Formula & Functional & Remark & Result \\
\hline
pseudomorphic Zn overlayer on Au(110) & rev-vdW-DF2 & the same calculation in r2SCAN+rVV10 missed its lab check on wetting; two layers have merged into one denser, buckled layer & energy cost per atom of growing monolayer 3 from strain-free bulk metal -0.19 eV; energy to add 2 monolayers together from the unstrained bulk metal, per cell with one atom in each -0.38 eV \\
pseudomorphic Co overlayer on V(110) & RPBE & the same calculation in r2SCAN+rVV10 missed its lab check on wetting; a layer relaxed to another structure in this method & energy cost per atom of growing monolayer 3 from strain-free bulk metal 0.15 eV \\
pseudomorphic Au overlayer on Pd(100) & r2SCAN+rVV10 & this method missed its lab check on wetting; the slab's magnetism may be an artefact & energy cost per atom of growing monolayer 3 from strain-free bulk metal 0.03 eV \\
pseudomorphic Ir overlayer on Au(110) & PBEsol & the same calculation in r2SCAN+rVV10 missed its lab check on wetting; two layers have merged into one denser, buckled layer & energy cost per atom of growing monolayer 3 from strain-free bulk metal 0.56 eV \\
pseudomorphic Pt film on the bare cubic TaN(100) surface & RPBE & the same calculation in r2SCAN+rVV10 missed its lab check on wetting; includes a change of the substrate itself; a soft, vacancy-free slab, unlike the real crystal; the slab's layers can slide, which moves energies by 0.2 eV & energy cost per atom of growing monolayer 3 from strain-free bulk metal -0.01 eV \\
pseudomorphic Re on bare cubic TaN(100) & rev-vdW-DF2 & the same calculation in r2SCAN+rVV10 missed its lab check on wetting; includes a change of the substrate itself; a form with a torn or sheared substrate is lower; a soft, vacancy-free slab, unlike the real crystal; the slab's layers can slide, which moves energies by 0.2 eV & energy cost per atom of growing monolayer 3 from strain-free bulk metal 0.22 eV \\
pseudomorphic Pb on Mo(100) & PBEsol & the same calculation in r2SCAN+rVV10 missed its lab check on wetting; a layer relaxed to another structure in this method & energy cost per atom of growing monolayer 3 from strain-free bulk metal 0.22 eV \\
pseudomorphic Ta film on the bare cubic TaN(100) surface & PBEsol & the same calculation in r2SCAN+rVV10 missed its lab check on wetting; a layer relaxed to another structure in this method; a soft, vacancy-free slab, unlike the real crystal; the slab's layers can slide, which moves energies by 0.2 eV & energy cost per atom of growing monolayer 3 from strain-free bulk metal -0.13 eV \\
pseudomorphic Pt on Al(110) & RPBE & the same calculation in r2SCAN+rVV10 missed its lab check on wetting; the first layer mixes with or tears the substrate; a form with a torn or sheared substrate is lower & energy cost per atom of growing monolayer 3 from strain-free bulk metal 0.00 eV; energy to add 2 monolayers together from the unstrained bulk metal, per cell with one atom in each -1.39 eV \\
pseudomorphic Os on Au(110) & rev-vdW-DF2 & the same calculation in r2SCAN+rVV10 missed its lab check on wetting; two layers have merged into one denser, buckled layer & energy cost per atom of growing monolayer 3 from strain-free bulk metal 0.52 eV \\
pseudomorphic Pd film on the bare cubic TaN(100) surface & RPBE & the same calculation in r2SCAN+rVV10 missed its lab check on wetting; this method wrongly makes the bulk metal magnetic; includes a change of the substrate itself; a form with a torn or sheared substrate is lower; a soft, vacancy-free slab, unlike the real crystal; the slab's layers can slide, which moves energies by 0.2 eV & energy cost per atom of growing monolayer 3 from strain-free bulk metal 0.15 eV \\
pseudomorphic Co on bare cubic TaN(100) & rev-vdW-DF2 & the same calculation in r2SCAN+rVV10 missed its lab check on wetting; includes a change of the substrate itself; a soft, vacancy-free slab, unlike the real crystal; the slab's layers can slide, which moves energies by 0.2 eV & energy cost per atom of growing monolayer 3 from strain-free bulk metal 0.11 eV \\